Calculated properties

[HSE06 on r²SCAN geometries] MgZnO2 (Pmc21) with Sb on 6.25% of the Mg sites (1.3×10²¹ cm⁻³), ordered alloy, periodic array of neutral dopants, at the undoped r2SCAN lattice, site symmetry m, no spin-orbit coupling (remark: not checked against measurements; another form is close in energy, and other methods may prefer it; the valence band edge is ill-defined): calculated mean energy of the lowest dopant-induced gap band relative to the valence-band maximum = 0.06 eV, calculated onset of the lowest impurity band in the gap relative to E_VBM = 0.01 eV, calculated top of the lowest impurity band in the gap above the valence band edge = 0.10 eV, electron filling of the lowest impurity band in the bandgap = 100 %, Sb site-projected fraction of the lowest impurity band in the gap = 0.0 %, Sb neighbor projection of the lowest in-gap impurity band = 21 %